Computed values

compound  theory  result
rhombohedral Ga₂O₃(01-12)/cubic ZnS(110) stack  r2SCAN+rVV10  W_sep 0.545 J m-2; closest atomic contact across the interface 2.00 angstrom; dipole-induced potential shift at the interface -0.857 eV
TiGe₂(001)/ScRh₃(111) stack, fit 2  r2SCAN+rVV10  W_sep 4.24 J m-2; closest atomic contact across the interface 2.46 angstrom; contact potential 0.0643 eV